r2SCAN+U run on Ba2Mn(OH)6 in P21/c finished: elastic stiffness constant C46 = 3.3 GPa
r²SCAN run on CoRh2Al4 in P4/mmm finished: lightness in the CIE L*a*b* color space = 77, CIELAB a* (+ red, − green) = 2, b* = 2, chroma C* = 3
r²SCAN run on RbNa2NbO4 in I-42m finished: m_e* (∥ ab) = 0.64 m_0, m_e*[001] = 0.73 m_0
r²SCAN run on Sc6RhPd5 in Cmmm finished: reflectance at 450 nm = 25 %, reflectance at 550 nm = 40 %, reflectance at 633 nm = 55 %, reflectance at 650 nm = 57 %
r²SCAN run on Sr3Zn4Ga2 in C2/m finished: d_NN(Zn–Ga) = 2.62 Å, d_NN(Sr–Zn) = 3.22 Å
r²SCAN run on Nb3Al2N in P4132 finished: elastic stiffness constant C11 = 354 GPa, elastic stiffness constant C12 = 134 GPa, elastic stiffness constant C44 = 131 GPa
r²SCAN run on LaPdSi3 in P2/m finished: absorption cross section per unit volume of a small sphere in water from 400 to 700 nm = 14 μm²/μm³, absorption cross section per unit volume of a small sphere in water from 700 to 1350 nm = 5.5 μm²/μm³
r²SCAN run on Sc3CS2 in C2/m finished: ε_2^inter(3 eV) = 7.2, ε_2^inter(5 eV) = 7.6